First-principles data

Crystal; Symmetry; Functional; Remark; net spin moment [μB per atom]; observed
CuAlO2; P42/mmc; r2SCAN; -; 0.0; -
LiBeAs; P63mc; r2SCAN; -; 0.0; -
Na2TiTeO6; R3; r2SCAN; -; 0.0; -
SrBeSi; P63/mmc; r2SCAN; -; 0.0; -
Si2B7N9; R3m; PBE; -; 0.0; -
SrEuMgNbO6; Cm; r2SCAN; -; 0.6; -
NaLiOs2O6; P-62c; r2SCAN; -; 0.0; -
Fe3Co3Ge2; Pn-3m; r2SCAN; -; 1.4; -
Li5BO4; I41/amd; r²SCAN+rVV10; -; 0.0; -
GdAlF6; Fm-3m; r2SCAN; -; 0.9; -
Gd3AuAl5; P-62m; r2SCAN; the magnetic order is undecided; 0.0; -
RuSn; P213; r2SCAN; -; 0.0; -
clinopyroxene-type LiVO3; -; r2SCAN; -; 0.0; -
V(OH)2; P-3m1; r2SCAN; -; 0.0; -
PbBeSiO4; P1; PBE; -; 0.0; -
RuPdP; P4/nmm; r2SCAN; -; 0.0; -
CsCuO2; C2/c; r²SCAN+U; -; 0.0; -
NaNi2O4; Imma; r²SCAN+U; -; 0.1; -
Cs3Mn4P3Cl2; P4/mmm; r2SCAN; -; 0.0; -
Mo3Al8; C2/m; r2SCAN; -; 0.0; -
Na2LiSb; Cmcm; PBE; -; 0.0; -
Li2MgSi; F-43m; HSE06; -; 0.0; -
fluorite-type FeF2; -; PBE; -; 0.0; "FeF2 (amorphous): saturation moment per atom = 1.3 μB (film, approximate; saturated at high field, below 21 K, magnetization)"
Rb2Sr4PbBi2; I4/mmm; r2SCAN; -; 0.0; -
MgTeO3; P63mc; r²SCAN+rVV10; -; 0.0; -
Fe2Ga5; P4/mbm; r2SCAN; -; 0.0; -
SrCr2Se4; Imma; r2SCAN; -; 0.9; -
LiAgNi2F6; Immm; PBEsol; -; 0.0; -
SrZrO3; Imma; r2SCAN; -; 0.0; -
CdInV2O6; Pmn21; r2SCAN; -; 0.0; -
CoSbOF3; C2/m; r²SCAN+U; -; 0.0; -
Ba7O2H7Cl3; R3m; r²SCAN+rVV10; -; 0.0; -